BeNH (space group P4/nmm)
functional: r2SCAN+rVV10
heat of formation: -0.91 eV per atom

CoPSe (space group Pbca), selenium-site bromine (Br_Se)
functional: r2SCAN with HSE06 band edges
remark: further charges may be stable
(+1/0) donor level above the valence band: 1.43 eV
(+1/0) donor level below the conduction band: 0.04 eV

TiTaC2(10-11) surface (space group R-3m), Ti termination above C
functional: r2SCAN
work function φ: 3.15 eV

monoclinic Sr2ZnWO6, strontium-site lanthanum (La_Sr)
functional: r2SCAN with HSE06 band edges
remark: further charges may be stable; The perfect crystal gains by a distortion that a defect or a carrier set off in another calculation, so it is probably unstable at 0 K, and these numbers are for the undistorted form
(+1/0) donor level above the valence band: 3.72 eV
(+1/0) donor level below the conduction band: 0.86 eV